DFT results

## rutile SnO2 (space group #136), Sn vacancy, charge -4, defect conc. 1E20 cm-3, w/o free-carrier scattering
r²SCAN + T-matrix and Boltzmann transport results
remark: this method missed its lab check on dopants that give free carriers; the defect's scattering is probably a little low; the change in the bonds probably reaches beyond the atoms calculated; a lower structure may have been missed; this charge state may not be the stable one
average phonon-defect scattering rate at 1.5 THz: 8.2 ns⁻¹
average phonon-defect scattering rate at 2 THz: 33 ns⁻¹
average phonon-defect scattering rate at 3 THz: 140 ns⁻¹
average phonon-defect scattering rate at 4 THz: 160 ns⁻¹
average phonon-defect scattering rate at 6 THz: 230 ns⁻¹
average phonon-defect scattering rate at 8 THz: 140 ns⁻¹

## zinc-blende BP (space group F-43m), Y on B's site, neutral, Y relaxed off the site, 1e20 defects/cm³
PBEsol (partly with r²SCAN force constants) + T-matrix and Boltzmann transport results
remark: the same calculation in r2SCAN missed its lab check; from a small supercell, whose images affect the defect strongly
average phonon-defect scattering rate at 1.5 THz: 1.3 ns⁻¹
average phonon-defect scattering rate at 2 THz: 160 ns⁻¹
average phonon-defect scattering rate at 3 THz: 24 ns⁻¹
average phonon-defect scattering rate at 4 THz: 160 ns⁻¹
average phonon-defect scattering rate at 6 THz: 160 ns⁻¹
average phonon-defect scattering rate at 8 THz: 150 ns⁻¹

## 3C-SiC, F(i), charge -1, defect conc. 1E20 cm-3, w/o free-carrier scattering
r²SCAN + T-matrix and Boltzmann transport results
remark: this method missed its lab check on dopants that give free carriers; the defect's scattering is probably a little low
average phonon-defect scattering rate at 2 THz: 0.14 ns⁻¹
average phonon-defect scattering rate at 3 THz: 0.74 ns⁻¹
average phonon-defect scattering rate at 4 THz: 2.5 ns⁻¹
average phonon-defect scattering rate at 6 THz: 15 ns⁻¹
average phonon-defect scattering rate at 8 THz: 68 ns⁻¹
average phonon-defect scattering rate at 12 THz: 100 ns⁻¹

## zinc-blende BN, Fe(B), charge +1, defect conc. 1E20 cm-3, w/o free-carrier scattering
HSE06 (partly with r²SCAN force constants) + T-matrix and Boltzmann transport results
remark: the same calculation in r2SCAN missed its lab check on dopants that give free carriers; the defect's scattering is probably a little low; from a small supercell, whose images affect the defect strongly
average phonon-defect scattering rate at 3 THz: 0.45 ns⁻¹
average phonon-defect scattering rate at 4 THz: 1.9 ns⁻¹
average phonon-defect scattering rate at 6 THz: 28 ns⁻¹
average phonon-defect scattering rate at 8 THz: 530 ns⁻¹
average phonon-defect scattering rate at 12 THz: 86 ns⁻¹
average phonon-defect scattering rate at 16 THz: 92 ns⁻¹